{"formula": "bare Ir(111)", "case": "N atom (in C6H18N3Ti; bonded to 2 C and Ti) of the adsorbed product of the step Ti(NMe2)4 → Ti(NMe2)3* + NMe2*, coverage 0.98 per nm²", "xc": "RPBE ΔSCF on r2SCAN+rVV10 geometries", "remark": "its lab check passed, but had no case like this; the product may have lower forms; the hole is probably overscreened in this small cell", "N 1s core-level binding energy relative to E_F (calibrated against one experimental peak) [eV]": 397.79}
{"formula": "bare α-Al2O3(0001)", "case": "N atom (in NH2; bonded to 2 H, and to Al of the surface) of the adsorbed product of the step NH3 → NH2* + H* (NH3 dissociates at a bond to H), coverage 0.73 per nm²", "xc": "HSE06 ΔSCF on r2SCAN+rVV10 geometries", "remark": "the product may have lower forms", "E_B(N 1s) (adsorbate-free surface E_vac = 0, calibrated to one experimental line) [eV]": 402.33}
{"formula": "unfunctionalized (10-10) face of ZnO in the wurtzite structure", "case": "N atom (in C6H18N3Zr; bonded to 2 C and Zr, and to Zn of the surface; one of 2 alike) of the adsorbed product of the step Zr(NMe2)4 → Zr(NMe2)3* + NMe2*, at a coverage of 0.75/nm²", "xc": "PBEsol ΔSCF on r2SCAN+rVV10 geometries", "remark": "its lab check passed, but had no case like this; the product may have lower forms", "E_B(N 1s) (adsorbate-free surface E_vac = 0, calibrated to one experimental line) [eV]": 403.87}
{"formula": "Si(100)-(2×1) with two F atoms per dimer, one at each end", "case": "N atom (bonded to 2 C and Zr, and to Si of the surface) of intact adsorbed ZrCp(NMe2)3, at a coverage of 0.85/nm²", "xc": "HSE06 ΔSCF on r2SCAN+rVV10 geometries", "remark": "its lab check passed, but had no case like this; at best metastable, as a reacted form is lower", "E_B(N 1s) (adsorbate-free surface E_vac = 0, calibrated to one experimental line) [eV]": 405.01}
{"formula": "bare Ru(0001)", "case": "N atom (bonded to C and W, and to Ru of the surface) of intact adsorbed W(NtBu)2(NMe2)2, coverage 0.63 per nm²", "xc": "RPBE ΔSCF on r2SCAN+rVV10 geometries", "remark": "its lab check passed, but had no case like this; partly dissociated, with a bond stretched by over 18%; at best metastable, as a reacted form is lower", "N 1s core-level binding energy relative to E_F (calibrated against one experimental peak) [eV]": 397.14}
{"formula": "clean GaN(10-10) slab", "case": "surface N atom (bonded to 3 Ga, and to O of the adsorbate; 0.1 Å below the adsorbate-free surface's top heavy atom) beside reacted RuO4 (split into O3Ru (on Ga and N) and O (on Ga)), at a coverage of 1.01/nm²", "xc": "PBEsol ΔSCF on r2SCAN+rVV10 geometries", "remark": "its lab check passed, but had no case like this; other products may be lower; less sure, as electrons probably drifted into a level that the hole pulls down", "E_B(N 1s) (adsorbate-free surface E_vac = 0, calibrated to one experimental line) [eV]": 403.75, "N 1s relative binding energy (substrate line set to zero) [eV]": 1.67}
{"formula": "bare AlN(10-10)", "case": "N atom (in H7NSi3; bonded to 3 Si) of reacted trisilylamine (split into H7NSi3 (on N) and 2 × H (on Al)), coverage 1.08 per nm²", "xc": "PBEsol ΔSCF on r2SCAN+rVV10 geometries", "remark": "its lab check passed, but had no case like this; other products may be lower", "E_B(N 1s) (adsorbate-free surface E_vac = 0, calibrated to one experimental line) [eV]": 403.13, "N 1s relative binding energy (substrate line set to zero) [eV]": 1.78}
{"formula": "clean m-HfO2(-111)", "case": "N atom (in C8H24N4Ta; bonded to 2 C and Ta; N-C 1.45 to 1.46 Å, N-Ta 2.02 Å) of the adsorbed product of the step Ta(NMe2)5 → Ta(NMe2)4* + NMe2*, at a coverage of 0.76/nm²", "xc": "PBEsol ΔSCF on r2SCAN+rVV10 geometries", "remark": "its lab check passed, but had no case like this; the product may have lower forms", "E_B(N 1s) (adsorbate-free surface E_vac = 0, calibrated to one experimental line) [eV]": 403.45}
{"formula": "low-cristobalite SiO2 (101) facet terminated by single silanols at 4.9/nm²", "case": "N atom (in C4H11GaN2; bonded to 2 C and Ga; accepting an H bond from O; one of 2 alike) of the adsorbed product of the step O-Ga(NMe2)2* + H → O-Ga(NMe2)(NMeCH2)* + H2 (earlier: Ga(NMe2)3 monomer binds at O-H and loses NMe2 as HNMe2), at a coverage of 0.61/nm²", "xc": "HSE06 ΔSCF on r2SCAN+rVV10 geometries", "remark": "its lab check passed, but had no case like this; the product may have lower forms", "E_B(N 1s) (adsorbate-free surface E_vac = 0, calibrated to one experimental line) [eV]": 404.31}
{"formula": "β-Si3N4(0001) with 6.0 OH and 6.0 NH per nm²", "case": "surface N atom (bonded to 2 H and 2 Si; donating 2 H bonds to O; 1.3 Å below the adsorbate-free surface's top heavy atom) beside intact adsorbed WF6, coverage 0.67 per nm²", "xc": "r2SCAN ΔSCF on r2SCAN+rVV10 geometries", "remark": "its lab check passed, but had no case like this; the surface is metastable, as it has a lower form; a bond of the surface opens", "E_B(N 1s) (adsorbate-free surface E_vac = 0, calibrated to one experimental line) [eV]": 405.68, "N 1s relative binding energy (substrate line set to zero) [eV]": 2.85, "N 1s initial-state shift vs. the substrate line [eV]": 2.17, "final-state contribution to the N 1s core-level shift relative to the substrate peak [eV]": 0.68}
{"formula": "clean Al(111)", "case": "N atom (bonded to 2 C and Si, and to Al of the surface) of intact adsorbed SiMe2(NMe2)2, at a coverage of 0.91/nm²", "xc": "PBEsol ΔSCF on r2SCAN+rVV10 geometries", "remark": "its lab check passed, but had no case like this; the hole is probably overscreened in this small cell", "N 1s core-level binding energy relative to E_F (calibrated against one experimental peak) [eV]": 400.12}
{"formula": "bare cubic TaN(100), distorted", "case": "surface N atom (bonded to 4 Ta, and to Si of the adsorbate; 0.4 Å above the adsorbate-free surface's top heavy atom) beside intact adsorbed SiH2I2, coverage 0.65 per nm²", "xc": "RPBE ΔSCF on r2SCAN+rVV10 geometries", "remark": "its lab check passed, but had no case like this; the thin slab distorts; the surface is metastable, as it has a lower form; the slab is probably too thin, so it may be 0.4 eV off; at best metastable, as a reacted form is lower", "N 1s core-level binding energy relative to E_F (calibrated against one experimental peak) [eV]": 398.40, "N 1s relative binding energy (substrate line set to zero) [eV]": -0.05}